Calculated properties

formula, symmetry, method, remark, calculated energy band gap [eV], observed
ammonium tin tribromide, Pnma, r2SCAN+rVV10, -, 2.99, -
HgTi8Sn7F48, Fm-3m, PBE0, -, 4.36, -
Ra4GeSiSe8, Pmc21, r2SCAN+rVV10, -, 2.01, -
Be8Cd8Ge16SbP31, P1, r2SCANh, -, 1.63, -
Ag2HgSnTe3S, Cm, HSE, -, 0.41, -
Ca48HfGe7O64, Fm-3m, HSE, -, 4.54, -
Tl8Ti8W7O34(SO6)F8, C2, r2SCANh, -, 3.82, -
Tl2Zr3S6, C2/m, HSE, -, 0.00, -
chalcopyrite silver indium sulfide, -, DD-r2SCANH with spin-orbit coupling, -, 1.73, "band gap 1.9 eV (chalcopyrite, 298 K, low-temperature form)"
Ho4Tl5, P63/mcm, r²SCAN, 4f levels left out, 0.00, -
Bi3AlTa12O36, Cm, HSEsol, -, 4.46, -
Zn3BeTe4, P-43m, DD-r2SCANH with spin-orbit coupling, -, 2.71, -
Li4Hf2Si3O12, R-3c, evGW0, -, 7.84, -
CsSbI4, C2/c, G0W0 with spin-orbit coupling, -, 3.17, -
NaI3O8, P-4, DD-r2SCANH with spin-orbit coupling, -, 5.69, -
Sr2V3O9, Cc, r2SCAN+U, -, 1.58, -